crystal  space group  case  method  remark  result
amorphous WO3 with one added Al atom  -  EF = Eg/2 above the VBM  r²SCAN+rVV10 on r²SCAN geometries  not checked against measurements; a learned potential made the glass  most stable charge state 3 e
amorphous InGaZnO4 with one added Rh atom  -  EF = Eg/2 above the VBM  DD-PBE0 on r²SCAN geometries  not checked against measurements; a learned potential made the glass  most stable charge state 3 e
interstitial Zn in Si-rich a-SiN:H (13 at.% H)  -  EF = Eg/2 above the VBM  HSE06 on r²SCAN geometries  not checked against measurements; the glass is a bond-switching model; no lower charge was tried  most stable charge state 0.00 e
cubic gallium arsenide  F-43m, cubic  substitutional Fe on the Ga site at the Ga-core 90° Shockley partial, Burgers vector 1/6⟨112⟩, line along ⟨110⟩, glide plane (111), core structure: glide set, with the double-period reconstruction, one defect per 16.0 Å of line  HSE06 on r²SCAN geometries  not checked against measurements  stable q (core site, EF − EV = Eg/2) -1 e; thermodynamically stable defect charge state in bulk, midgap Fermi level -1 e; charge transition level ε(0/-1) in the bulk, relative to the VBM 0.36 eV
single Na impurity atom in amorphous BN with sp² bonding  -  EF = Eg/2 above the VBM  DD-PBE0 on r²SCAN geometries  not checked against measurements; the glass is a bond-switching model  most stable charge state 1 e
amorphous SiO2 with one added Ni atom  -  EF = Eg/2 above the VBM  PBEsol on r²SCAN geometries  not checked against measurements; a learned potential made the glass  most stable charge state 1 e
amorphous AlN with one added Al atom  -  EF = Eg/2 above the VBM  HSE06 on r²SCAN geometries  not checked against measurements; a learned potential made the glass  most stable charge state 3 e
interstitial Ca in amorphous SiBCN containing 8% H  -  EF = Eg/2 above the VBM  r2SCAN meta-GGA  not checked against measurements; the glass is a bond-switching model; no lower charge was tried; the guest binds to a flaw of the glass in some cells  most stable charge state 0.00 e
amorphous Al2O3 with one added In atom  -  EF = Eg/2 above the VBM  HSE06 on r²SCAN geometries  not checked against measurements; a learned potential made the glass  most stable charge state 1 e
amorphous SnO2 with one added Cu atom  -  EF = Eg/2 above the VBM  DD-PBE0 on r²SCAN geometries  not checked against measurements; a learned potential made the glass  most stable charge state 2 e
cubic germanium  Fd-3m, cubic  carbon replacing germanium at the Shockley partial of 90° character, Burgers vector 1/6⟨112⟩, line along ⟨110⟩, glide plane (111), core structure: glide set, with the double-period reconstruction, one defect per 16.1 Å of line  HSE06 on r²SCAN geometries  not checked against measurements; an electronic state is unsure  stable q (core site, EF − EV = Eg/2) 0.00 e; thermodynamically stable defect charge state in bulk, midgap Fermi level 0.00 e
one excess K atom in hydrogenated a-SiCN at 21 at.% H  -  EF = Eg/2 above the VBM  r2SCAN meta-GGA  not checked against measurements; the glass is a bond-switching model; the guest binds to a flaw of the glass in some cells  most stable charge state 1 e